Ti_2 cluster adsorbed on Co(0001), lowest form found, unreacted with the surface; r2SCAN+rVV10 (remark: this method missed its lab check); −E_form per atom of the adsorbed cluster, relative to isolated adatoms (positive = stable) -0.15 eV; E_detach (one atom to an isolated adatom) -0.29 eV; energy per atom above the bulk-metal reference 0.04 eV; average binding energy per atom of the supported cluster, free-atom reference (positive = bound) 4.84 eV
adsorbed copper cluster of 3 atoms on clean NiAl(110), lowest form found, unreacted with the surface; RPBE (remark: the same calculation in r2SCAN+rVV10 missed its lab check); −E_form per atom of the adsorbed cluster, relative to isolated adatoms (positive = stable) 0.09 eV; E_detach (one atom to an isolated adatom) 0.16 eV; energy per atom above the bulk-metal reference 0.36 eV; average binding energy per atom of the supported cluster, free-atom reference (positive = bound) 2.67 eV
Au_6 cluster supported on a MoS₂ monolayer, lowest form found, unreacted with the surface; GGA-PBEsol (remark: the same calculation in r2SCAN+rVV10 missed its lab check); −E_form per atom of the adsorbed cluster, relative to isolated adatoms (positive = stable) 1.55 eV; E_detach (one atom to an isolated adatom) 2.36 eV; energy per atom above the bulk-metal reference 1.20 eV; average binding energy per atom of the supported cluster, free-atom reference (positive = bound) 2.54 eV; reaction energy for dissociation into adsorbed fragments of 4 and 2 atoms 1.85 eV; reaction energy for dissociation into adsorbed fragments of 3 and 3 atoms 2.61 eV
Al_6 cluster adsorbed on W(110), lowest form found, unreacted with the surface; r2SCAN+rVV10 (remark: this method missed its lab check); −E_form per atom of the adsorbed cluster, relative to isolated adatoms (positive = stable) 0.36 eV; E_detach (one atom to an isolated adatom) 0.45 eV; energy per atom above the bulk-metal reference -0.90 eV; average binding energy per atom of the supported cluster, free-atom reference (positive = bound) 4.64 eV; reaction energy for dissociation into adsorbed fragments of 4 and 2 atoms 0.47 eV; reaction energy for dissociation into adsorbed fragments of 3 and 3 atoms 0.64 eV
Pt_6 supported on the 0.25 ML (2×2) phase of hcp-bound O on Ru(0001), lowest form found, unreacted with the surface; RPBE (remark: the same calculation in r2SCAN+rVV10 missed its lab check; a larger cell may hold a lower, longer shape; rests on an intact structure that is metastable against reacting with the surface); −E_form per atom of the adsorbed cluster, relative to isolated adatoms (positive = stable) 0.24 eV; E_detach (one atom to an isolated adatom) 0.31 eV; energy per atom above the bulk-metal reference 0.67 eV; average binding energy per atom of the supported cluster, free-atom reference (positive = bound) 4.16 eV; reaction energy for dissociation into adsorbed fragments of 4 and 2 atoms 0.37 eV; reaction energy for dissociation into adsorbed fragments of 3 and 3 atoms 0.29 eV
a 5-atom Re cluster on graphene, lowest form found, unreacted with the surface; rev-vdW-DF2 (remark: the same calculation in r2SCAN+rVV10 missed its lab check); −E_form per atom of the adsorbed cluster, relative to isolated adatoms (positive = stable) 4.17 eV; E_detach (one atom to an isolated adatom) 5.86 eV; energy per atom above the bulk-metal reference 3.72 eV; average binding energy per atom of the supported cluster, free-atom reference (positive = bound) 4.36 eV; reaction energy for dissociation into adsorbed fragments of 3 and 2 atoms 5.70 eV
a 3-atom Au cluster on 4H-SiC(0001), with one H on each top Si atom, lowest form found, including any reaction with the surface; rev-vdW-DF2 (remark: the same calculation in r2SCAN+rVV10 missed its lab check; it reacts with the surface, and a lower structure may well be missing); −E_form per atom of the adsorbed cluster, relative to isolated adatoms (positive = stable) 0.98 eV; energy per atom above the bulk-metal reference 1.35 eV; average binding energy per atom of the supported cluster, free-atom reference (positive = bound) 2.02 eV
Co_5 on α-cristobalite SiO₂(101) with 4.9 F/nm², lowest form found, unreacted with the surface; GGA-PBEsol (remark: the same calculation in r2SCAN+rVV10 missed its lab check; rests on an intact structure that is metastable against reacting with the surface; a cluster changed between flat and heaped in this method; the flat form isn't level); −E_form per atom of the adsorbed cluster, relative to isolated adatoms (positive = stable) 2.91 eV; E_detach (one atom to an isolated adatom) 3.75 eV; energy per atom above the bulk-metal reference 2.75 eV; average binding energy per atom of the supported cluster, free-atom reference (positive = bound) 3.07 eV; reaction energy for dissociation into adsorbed fragments of 3 and 2 atoms 3.88 eV
a 6-atom Ag cluster on bare TaC(100), lowest form found, unreacted with the surface; r2SCAN+rVV10 (remark: this method missed its lab check); −E_form per atom of the adsorbed cluster, relative to isolated adatoms (positive = stable) 0.69 eV; E_detach (one atom to an isolated adatom) 0.92 eV; energy per atom above the bulk-metal reference 0.66 eV; average binding energy per atom of the supported cluster, free-atom reference (positive = bound) 2.51 eV; reaction energy for dissociation into adsorbed fragments of 4 and 2 atoms 1.15 eV; reaction energy for dissociation into adsorbed fragments of 3 and 3 atoms 1.50 eV
adsorbed ruthenium cluster of 4 atoms on clean AlN(101̄0), lowest form found, unreacted with the surface; r2SCAN+rVV10 (remark: this method missed its lab check; a larger cell may hold a lower, longer shape); −E_form per atom of the adsorbed cluster, relative to isolated adatoms (positive = stable) 1.34 eV; E_detach (one atom to an isolated adatom) 2.02 eV; energy per atom above the bulk-metal reference 2.30 eV; average binding energy per atom of the supported cluster, free-atom reference (positive = bound) 4.37 eV; reaction energy for dissociation into adsorbed fragments of 2 and 2 atoms 1.40 eV
6-atom tungsten nucleus on the clean distorted cubic TaN(100) surface, lowest form found, unreacted with the surface; GGA-PBEsol (remark: the same calculation in r2SCAN+rVV10 missed its lab check; rests on an intact structure that is metastable against reacting with the surface; a soft, vacancy-free slab, unlike the real crystal); −E_form per atom of the adsorbed cluster, relative to isolated adatoms (positive = stable) 1.99 eV; E_detach (one atom to an isolated adatom) 1.98 eV; energy per atom above the bulk-metal reference 2.08 eV; average binding energy per atom of the supported cluster, free-atom reference (positive = bound) 7.06 eV; reaction energy for dissociation into adsorbed fragments of 4 and 2 atoms 2.42 eV; reaction energy for dissociation into adsorbed fragments of 3 and 3 atoms 3.49 eV
Cu3 adsorbed on single-layer 1T-HfS₂, lowest form found, unreacted with the surface; r2SCAN+rVV10 (remark: this method missed its lab check); −E_form per atom of the adsorbed cluster, relative to isolated adatoms (positive = stable) -0.32 eV; E_detach (one atom to an isolated adatom) -0.29 eV; energy per atom above the bulk-metal reference 1.54 eV; average binding energy per atom of the supported cluster, free-atom reference (positive = bound) 2.60 eV
In_4 adsorbed on a 2D h-BN monolayer, lowest form found, unreacted with the surface; GGA-PBEsol (remark: the same calculation in r2SCAN+rVV10 missed its lab check); −E_form per atom of the adsorbed cluster, relative to isolated adatoms (positive = stable) 1.23 eV; E_detach (one atom to an isolated adatom) 2.05 eV; average binding energy per atom of the supported cluster, free-atom reference (positive = bound) 1.45 eV; reaction energy for dissociation into adsorbed fragments of 2 and 2 atoms 2.13 eV
Mo_6 cluster supported on a MoSe₂ monolayer, lowest form found, unreacted with the surface; HSE06+D3(BJ)//r2SCAN+rVV10 (remark: the same calculation in r2SCAN+rVV10 missed its lab check; rests on an intact structure that is metastable against reacting with the surface); −E_form per atom of the adsorbed cluster, relative to isolated adatoms (positive = stable) 1.92 eV; average binding energy per atom of the supported cluster, free-atom reference (positive = bound) 3.17 eV; reaction energy for dissociation into adsorbed fragments of 4 and 2 atoms 4.02 eV
clean m-HfO₂(1̄11) surface with an adsorbed Ta_5 cluster, lowest form found, unreacted with the surface; rev-vdW-DF2 (remark: the same calculation in r2SCAN+rVV10 missed its lab check; rests on an intact structure that is metastable against reacting with the surface); −E_form per atom of the adsorbed cluster, relative to isolated adatoms (positive = stable) 2.55 eV; E_detach (one atom to an isolated adatom) 3.66 eV; reaction energy for dissociation into adsorbed fragments of 3 and 2 atoms 3.87 eV
Co_2 cluster on NH₂/H-terminated Si(100)-(2×1) (one NH₂ and one H per dimer, all NH₂ on the same side of the dimer row), lowest form found, including any reaction with the surface; HSE06+D3(BJ)//r2SCAN+rVV10 (remark: the same calculation in r2SCAN+rVV10 missed its lab check; an atom lies within the surface; it reacts with the surface, and a lower structure may well be missing; the program warned about an electronic state); −E_form per atom of the adsorbed cluster, relative to isolated adatoms (positive = stable) 0.26 eV; average binding energy per atom of the supported cluster, free-atom reference (positive = bound) 2.54 eV